At the r2SCAN+SOC level, AuInTe2 (R-3m) shows a density of states within about 0.2 eV of the Fermi level of 0.521 states/eV per atom and a mean Fermi velocity of 7.132 10⁵ m/s.
At the DFT (PBEsol) level, Cu1 F4 Ga1 (Cmmm, no. 65) (remark: doubtful) shows a mean distance to the nearest neighbour of 1.970 Å, a lattice constant a of 6.730 Å and a mean distance from the Ga site to its 6 nearest neighbours of 1.962 Å.
According to rVV10, C1 Si1 Sn2 (R3m, no. 160) has a volume of 21.4 Å³/atom.
According to DFT (PBE), Ba2 Bi1 Nb1 O6 (P4/mmm, no. 123) has a density of states within about 0.2 eV of the Fermi level of 0.134 states/eV per atom.
At the DFT (PBEsol) level, Mo1 O8 Ta1 V1 (P1, no. 1) (ordered, space group P1, 100% unlike pairs) shows an electron effective mass of 0.70 m_e.
At the MACE-MPA-0 (machine-learned potential) level, L12 hafnium trialuminide shows a longitudinal speed of sound in a polycrystal of 5.702 km/s, a transverse speed of sound in a polycrystal of 3.272 km/s and an elastic Debye temperature of 421.8 K.
According to DFT-LDA, SiO2 (silicon dioxide) (Ama2, no. 40) ((100) biaxial strain, ε = -2%) (remark: doubtful) has a hole mass (harmonic mean over directions) of 4.312 m_e.
At the DFT (r2SCAN) level, Al2PSb (P3m1) (-0.5% uniaxial strain along [11-20]) shows a hole mass (harmonic mean over directions) of 0.288 m_e, an energy relative to the unstrained cell of 0.205 meV/atom and a uniaxial stress, positive in tension of -0.534 GPa.
At the DFT (PBE) level, Co1 Mo1 W3 Zr9 (P6_3/mmc, no. 194) shows a formation energy of -0.11 eV/atom.
According to DFT-LDA, C1 Ge2 O2 (I-4m2, no. 119) has a bulk modulus of 88 GPa.
At the DFT (r2SCAN) level, Ge2 Pt1 Te3 (Immm, no. 71) shows a density of 8.312 g/cm³, a mean distance to the nearest neighbour of 2.827 Å, a lattice constant a of 4.085 Å, a lattice constant b of 5.800 Å, a lattice constant c of 12.19 Å and a mean distance from the Pt site to its 6 nearest neighbours of 2.798 Å.
According to MACE-MPA-0+D3(BJ) (machine-learned potential), ordered ZnS0.25Se0.75 (R3m, no. 160) has a formation energy of -0.72 eV/atom.